Simulation summary

Compound, Space group, Theory, Bulk modulus B_0 [GPa], lab value
Ba4Y2Cu6O13, Pmmm, r2SCAN meta-GGA, 108, -
FeB-type YNi, Pnma, r2SCAN meta-GGA, 82, -
orthorhombic Ca7Ag3N2, Cmmm, r2SCAN meta-GGA, 46, -
tetragonal Hf2Cd, I4/mmm, r2SCAN meta-GGA, 94, -
tetragonal ScMnNiSi2, I-4m2, r2SCAN meta-GGA, 125, -
cubic Ti6IrPd, Pm-3, r2SCAN meta-GGA, 159, -
orthorhombic HfTaP, Pnma, r2SCAN meta-GGA, 196, -
rhombohedral AgAu2Zn4, R-3m, r2SCAN meta-GGA, 108, -
tetragonal Sr2Ag3Zn4Ga, P-4m2, r2SCAN meta-GGA, 58, -
orthorhombic Ba3Ga2SnGe, Imm2, r2SCAN meta-GGA, 35, -
wadsleyite-type cobalt orthosilicate, -, r2SCAN+U, 191, "Co2SiO4 (γ, spinel, Fd-3m): bulk modulus = 206 GPa (powder, isothermal, assumed K' = 4.0, hydrostatic X-ray compression)"
cubic Sc6Al2O, Fm-3m, r2SCAN meta-GGA, 84, -
hexagonal Hf2GeN, P63/mmc, r2SCAN meta-GGA, 181, -
orthorhombic Cr5O12, Pbcn, r2SCAN+U, 68, -
monoclinic YbBeF4, P21/c, r2SCAN meta-GGA, 78, -
KPO2F2, Pnma, r2SCAN meta-GGA, 20, -
hexagonal Y3PdAl5, P-62m, r2SCAN meta-GGA, 89, -
Mg3HfPd4, P4/mmm, r2SCAN meta-GGA, 102, -
Sr2LaAg2, P4/mbm, r2SCAN meta-GGA, 32, -
tetragonal HfPd5Al4, P4/mmm, r2SCAN meta-GGA, 167, -
tetragonal FeMoO4Cl, P4/nmm, r2SCAN+U, 36, -
UP2O7, P1, r2SCAN+U, 43, -
rhombohedral La2YAg2Al7, R-3m, r2SCAN meta-GGA, 82, -
LaPtGe3, I4mm, r2SCAN meta-GGA, 105, -
perovskite BaZrS3, Pnma, r2SCAN+rVV10, 78, -
monoclinic SrAgBiS3, P21/m, r2SCAN+rVV10, 52, -
rhombohedral NaSmSe2, R-3m, r2SCAN+rVV10, 42, -
trigonal SrYAu2Zn2, P-3m1, r2SCAN meta-GGA, 65, -
rhombohedral CdZn4Se5, R3m, r2SCAN meta-GGA, 61, -
cubic Sc6In2CN, Fm-3m, r2SCAN meta-GGA, 109, -
La2RhPtGe4, Amm2, r2SCAN meta-GGA, 107, -
apatite-type Ba5Os3O15Cl, -, r2SCAN meta-GGA, 56, -